{"formula": "low-density a-InGaZnO4 (ρ = 4.75 g/cm³)", "case": "O atom (bonded to 2 In and 2 Ga; 3.70 Å from the defect) at interstitial H (charge -1; as H on metal; nearest metals Ga at 1.5 Å, In at 3.0 Å, Ga at 3.2 Å, Ga at 3.4 Å and Ga at 3.5 Å)", "xc": "r2SCAN", "remark": "such values missed their lab check; a learned potential made the glass; usually not the lowest form at this charge; the sign means little, as η is near 1", "¹⁷O quadrupole coupling constant (C_Q) [MHz]": -2.19, "asymmetry parameter η of the electric field gradient tensor": 0.99}